Formula, Space group, Method, Remark, Highest zone-center phonon frequency [cm-1]
MgScZr, P3m1, PET-MAD-S 1.6 (machine-learned potential), without LO-TO splitting, 215